First-principles data

Formula	Space group	Case	measured	Method	Remark	Result
ZrPtGe2 (100) surface	Pmn2_1, orthorhombic	6.1 Å thin film	-	PBE	-	WF 4.36 eV
Cd3ZnSe2S2	Pmm2, orthorhombic	-	-	HSE06@PBE	-	calculated bandgap 1.62 eV
Zr4Pd2O	Fd-3m, cubic	H_i⁰ center, 28-atom supercell	-	PBEsol	-	density of states N(E) averaged over approximately EF ± 0.4 eV 0.941 states/eV per atom
NiBr2	R-3m, rhombohedral	two-dimensional crystal, N = 2 layers	-	r2SCAN+rVV10	-	magnetization M 0.67 Bohr magnetons per atom
Sc2PtLi (110) surface	Fm-3m, cubic	4.7 Å thin film	-	PBE	-	WF 3.43 eV
AlGa2As3	P3m1	(11-20) surface, 4.0 Å film	-	LDA	-	electron affinity χ 3.74 eV
HfTiO4 (100) surface	I-4m2, tetragonal	7.8 Å thin film	-	SevenNet-l3i5 (machine-learned potential)	-	surface formation energy 0.69 J m-2
GeSSe	P3m1	sheet, 1 layer	-	PBEsol+D3	doubtful	E_vac − E_VBM 5.98 eV
NaInO2	R-3m, rhombohedral	Vac_O⁰ center, pure-element reservoirs, 28-atom supercell	-	PBEsol	-	E_form 4.33 eV
K2Ba3Ca3	R3m	-	-	PBE	-	E_form 0.13 eV per atom
hcp Hf	P63/mmc	-	a = 3.195, c = 5.051 Å (α, hP2, 298 K), density = 13.28 g/cm³ (298 K, from structural data)	PBE	-	lattice parameter a 3.202 Å; c 5.055 Å; crystal density 13.21 g/cm3; mean nearest-neighbour (NN) spacing 3.132 Å; minimum distance between any two atoms 3.132 Å
2H-LiNbS2 (11-20) surface	-	6.7 Å thin film	-	PBE	-	E_vac − E_VBM 4.05 eV
InGa3Se3S	P3m1, trigonal	Pb_In center, 1 of 4 replaced	-	LDA	doubtful: it includes the strain energy of another functional's geometry	substitutional energy 1.62 eV
Hf2Sn2S5Se2Te	P1	-	-	PET-MAD-S 1.6 (machine-learned potential)	-	G_Hill 23.49 GPa; Hill Young's modulus EH 59.06 GPa; highest Γ-point phonon frequency of the simulation cell 312.8 cm^-1; alloy formation enthalpy from the Cm parent compounds Sn4S5Se2Te and Hf4S5Se2Te 31.99 meV per atom
Sn2S3Se	Pmc2_1, orthorhombic	two-dimensional crystal, 1 ML	-	r2SCAN+rVV10	doubtful	electron affinity χ 5.20 eV
Mn3Sn	P63/mmc	(0001) surface, 4.2 Å film	-	PBE	-	magnetization M 2.07 Bohr magnetons per atom
TiHfCN	R3m, rhombohedral	Vac_N⁰ center (next to 3 Hf and 3 Ti), 32-atom supercell	-	PBEsol	-	density of states N(E) averaged over approximately EF ± 0.4 eV 0.274 states/eV per atom
LiSiNO	Pca2_1, orthorhombic	O_i⁰ center, pure-element reservoirs, 32-atom supercell	-	SevenNet-0 (machine-learned potential)	-	E_form 1.32 eV
Cs2NF	Imm2	-	-	r2SCAN	-	density of states N(E) averaged over approximately EF ± 0.2 eV 1.325 states/eV per atom; mean Fermi velocity ⟨vF⟩ 1.837 10⁵ m/s
AlIn3Ga2Se6	-	two-dimensional crystal	-	PBE	-	E_form -0.58 eV per atom
SiSn (11-20) surface	P3m1, trigonal	hydrogen-terminated film, 4.3 Å thick	-	LDA	doubtful: it includes the strain energy of another functional's geometry	excess energy per unit surface area vs. the bulk and free H2 molecules 0.019 J m-2
PbSnSeTe (11-20) surface	R3m, rhombohedral	4.4 Å thin film	-	PBEsol	-	surface formation energy 0.26 J m-2
Hf2ZrSe6	P-31m, trigonal	two-dimensional crystal, N = 2 layers	-	PBE+D3(BJ)	-	cleavage energy 0.46 J m-2
SnGeSe2	R3m, rhombohedral	-	-	HSE06@PBE	doubtful: the step to a band edge, which was taken from another method's bands, may not hold here	calculated bandgap 0.29 eV